Computed values

crystal; space group; case; functional; remark; result
Hf2GeSiO8; I-4; -1.5% uniaxial strain along [100]; PBEsol; doubtful; conduction-band effective mass 1.20 m_e
ordered Ge₀.₁Si₀.₉; R3m; -; PBE; -; "cell length a 3.885 Å; unit-cell parameter c 47.55 Å; ρ_calc 2.608 g/cm3; mean nearest-neighbour distance 2.370 Å; shortest Ge–X distance (X in the first shell) 2.394 Å; maximum distance from Ge to its first-shell neighbors 2.423 Å"
CaMgTa₂N₄; I4̄m2; -; PBE; -; atomic volume 11.2 Å^3/atom
WReSe₄; P6̄m2; -; vdW-DF-cx; -; DOS within ~0.2 eV of E_F 0.575 states/eV per atom
fluorite-type PtSn2; Fm-3m; -; PBEsol; -; "DOS within ~0.2 eV of E_F 0.338 states/eV per atom; mean magnitude of the group velocity on the Fermi surface 9.037 10⁵ m/s; G_H 26.99 GPa; VRH-averaged elastic modulus E 74.70 GPa; C11 151.3 GPa; C12 85.48 GPa"
Rb₂VWO₆; P4/mmm; -; PBE+U; -; atomic volume 13.1 Å^3/atom
ordered Ge₀.₅Si₀.₅O₂; C2; under 12 GPa; HSE06@PBE; -; calculated smallest direct gap 6.174 eV
YGaAlN₃; Imm2; (001)-plane biaxial strain: +2.4%; PET-OMat-S (machine-learned potential); -; atomic volume 11.6 Å^3/atom
K6ZnTe4; P63mc; -; PET-MAD-S 1.6 (machine-learned potential); -; atomic volume 38.8 Å^3/atom
GeSi₂N₄; R3m; ε = +2.4% along [11̄00], all other strain components zero; GFN1-xTB (tight binding); -; "ΔE vs. the undeformed cell 7.309 meV atom⁻¹; uniaxial stress (tension positive) 10.00 GPa"
Nb₂N₃; P3̄m1; -; r²SCAN; -; DOS within ~0.2 eV of E_F 0.367 states/eV per atom
Ba₂PbSnO₆; P4/mmm; -; PW91; -; "G_H 73.41 GPa; VRH-averaged elastic modulus E 180.9 GPa; C11 235.6 GPa; C12 53.07 GPa; C13 51.53 GPa; C33 228.4 GPa"